DFT results

At the r2SCAN-D4//PBE0-D3(BJ) level, the gas-phase reaction Zn(SiMe3)Cl → ZnCl + SiMe3 shows a reaction enthalpy for bond cleavage at 298 K of 286.3 kJ/mol.
At the ωB97X-D3(BJ) level, gaseous Ta(NtBu)Br3⁻ (doublet, anion of: tribromo(tert-butylimido)tantalum) shows a stockholder (Hirshfeld) charge on Ta of 0.36 e, a net Hirshfeld charge on the t-butylimido ligand of -0.39 e, a least positive Hirshfeld partial charge among the bromine atoms of -0.34 e, a highest net charge on an individual bromine atom from Hirshfeld population analysis of -0.29 e, a Ta Hirshfeld spin population of 0.81 and a net spin on the NC(CH₃)₃ ligand by Hirshfeld partitioning of -0.01.
At the r2SCAN+rVV10 level, a free-standing (100) film of 6 cation layers cut from rutile (P42/mnm) TiO2 (at +2% biaxial strain, bare) (remark: not checked against measurements; the k-mesh can miss a band edge) shows an ionisation energy (mean of both faces) of 7.81 eV, a χ (mean of both faces) of 5.24 eV and a calculated electronic band gap (counting any surface states) of 2.58 eV.
According to harmonic transition-state theory on RPBE//rev-vdW-DF2, the reaction Ta(HN(CH3)2)(N(CH3)2)(NH2)* → Ta(N(CH3)2)(NH2)* + HN(CH3)2* on N-terminated ε-TaN(10-11) has a log₁₀ of the forward rate constant kf (s⁻¹) at 200 °C of 11.3, a log₁₀ of the forward rate constant kf (s⁻¹) at 300 °C of 11.9, a log₁₀ of the forward rate constant kf (s⁻¹) at 400 °C of 12.3 and a log10 of the reverse rate constant in s⁻¹ at 300 °C, per site at unit coverages of 4.3.
According to LAK on r2SCAN geometries, an O atom (bonded to 2 In, 1 Ga and 1 Zn; 3.98 Å from the defect) at interstitial H (charge +1; as a hydroxyl; nearest metals Zn at 2.5 Å, In at 2.6 Å, Ga at 2.6 Å, Zn at 2.6 Å and Zn at 2.8 Å) in a-InGaZnO4 at a low density of 4.75 g/cm³ (remark: such values missed their lab check; a learned potential made the glass; includes a lasting rearrangement of the glass; the sign means little, as η is near 1) has a C_Q (e²qQ/h) of ¹⁷O of 2.30 MHz.
At the HSE06-D3(BJ)//r2SCAN+rVV10 level, the ligand transfer F* + SiCl4 → Cl* + SiFCl3, which hands Cl to a top Al atom (originally bonded to 3 O and 3 F; already with 1 Cl in place of as many F) on fluorinated α-Al2O3(0001), θ(F) = 15.3 nm⁻² (1.37 nm² cell) (remark: not checked against measurements; a surface atom is also pulled from its site; the product has a lower form) shows a reaction energy from the separated reactants to the separated products of 1.95 eV and a desorption energy (E_des) of the gas-phase product of 0.49 eV.
At the PBEsol ΔSCF on r2SCAN+rVV10 geometries level, a C atom (in C14H17Ru; bonded to H, 2 C and Ru; one of 7 alike) of the adsorbed product of the step Ru(EtCp)2 → C14H17Ru* + H* (Ru(EtCp)2 dissociates at a C-H bond of an ethyl's CH3) on Ru(0001) with one hcp-bound O atom per four top-layer Ru atoms (2×2 periodicity) (coverage 0.99 per nm²) (remark: its lab check passed, but had no case like this; the product may have lower forms) shows a C 1s BE (vs. EF, one-point calibration to experiment) of 284.41 eV.
According to r2SCAN+rVV10//rev-vdW-DF2, W(cyclo[CCHCHCHCHCH]) adsorbed on Si-terminated tetragonal WSi2(112) (remark: the same calculation in rev-vdW-DF2 missed its lab check) has a formation energy relative to W(s), CH4(g) and H2(g) of 6.04 eV.
According to DFT-r2SCAN, substitutional Ru on Al sites at the RuAl(110)/3C-SiC(111) interface (Si-terminated SiC) (one antisite atom per 1.64 nm², matched at 13:20 surface cells, rotated by 16.1°, SiC strained by 0.8% and -1.3%) (remark: not checked against measurements; an idealized interface, with no sites tried inside the SiC; the host has moments that may be an artifact; includes a transfer of charge that parted faces wouldn't have) has a free-surface segregation energy from a substitutional site in bulk RuAl (negative if bound) (antisite atom on the SiC fracture surface) of 1.76 eV.
According to B2GP-PLYP-D3(BJ)//ωB97X-D3(BJ), gaseous Si(CH2Ph)(OMe)3 (name: (benzyl)trimethoxysilane) (remark: not checked against measurements) has a vertical IE of 8.58 eV and an adiabatic ionization potential of 8.02 eV.
At the r2SCAN+rVV10 level, an Y_Al–O_N complex at the 180° domain wall lying in the (11-20) plane of wurtzite AlN (the armchair inversion boundary, charge +1, defect at (0.333, 0.667, 0) and (-0.333, 0.333, 0) of the non-polar parent's cell, one defect per 107 Å² of wall) shows a smallest Y bond length, most stable domain-wall configuration of 2.11 Å, a Bader charge of Y at its most stable site at the domain wall of 2.00 e, a smallest O bond length, most stable domain-wall configuration of 1.85 Å, a Bader charge of O at its most stable site at the domain wall of -1.73 e, a d_min(Y) in the preferred domain of 2.13 Å and a Bader charge on Y in the energetically favored domain of 2.00 e.
According to ωB97X-D3(BJ), the gas-phase reaction HCl + Si(OCH3)(OSiH3)3 → Si(OH)(OSiH3)3 + CH3Cl (second reactant: a molecular model of a methoxy group; surface modeled: silica) has a r(H–O) for the bond formed in the first product of 0.96 Å, a MBO(H–O) for the new bond in the first product of 0.93, a distance between the newly bonded C and Cl atoms in the second product of 1.77 Å, a Mayer bond order (MBO) of the newly formed C–Cl bond in the second product of 0.97 and a Hirshfeld charge of the carbon atom in the second product of -0.08 e.